Simulation summary

Sr3AlO4F (space group I4/mcm), He at an interstitial site by DFT (r2SCAN) → change of the cell's net moment with one He atom added 0.00 μB
Cs3VMo2(SO4)6 (space group P-1) by r²SCAN+U → shear modulus 21 GPa, Young's modulus 50 GPa
Pt9As6Te2(110) surface (space group Fm-3m) by r²SCAN+rVV10 → surface energy 0.94 J/m²
ThPd5Cd2 (space group P4/mmm) by DFT (r2SCAN) → calculated band gap 0.00 eV
BaPd2Bi2(100) surface (space group P2_1/m) by r²SCAN+rVV10 → work function 3.81 eV
MnRhAl2 (space group I4/mmm) by DFT (r2SCAN) → largest atomic moment 3.37 μB, magnetisation 0.00 T, size of the spin polarisation at Fermi level 0.00 %, lead of parallel spins over the best other order -121 meV per magnetic atom
Rb3Sc8S12 (space group P2/m), (001) surface by DFT (r2SCAN) → surface energy 0.23 J/m²
As4S4 (space group C2/c) by r²SCAN+D4 → density 3.50 g/cm³, energy above competing phases -7 meV/atom [experiment: As4S4 (α, P21/c): density = 3.5 g/cm³ (298 K)]
Sc2Zr3HgB8Bi (space group P3m1) by DFT (r2SCAN) → volume 13.0 Å³ per atom
BaPd2Zn9 (space group I41/amd) by DFT (r2SCAN) → formation energy -0.35 eV per atom
HfTi2TaNbC5 (space group Imm2) by DFT (r2SCAN) → net magnetic moment 0.00 μB per atom
Si2HCl (space group P3m1) by hybrid DFT (HSE06) → calculated least direct gap 2.64 eV
Y3V4O12 (space group P2_1) by DFT (r2SCAN) → volume 11.3 Å³ per atom
CaNdAlO4 (space group P4/nmm) by hybrid DFT (HSE06) (remark: 4f levels left out) → calculated band gap 4.46 eV
TlAlTeO6 (space group P321) by DFT (r2SCAN) → volume 11.5 Å³ per atom
LiMg3NiO5 (space group Cm) by r²SCAN+U → bulk modulus 156 GPa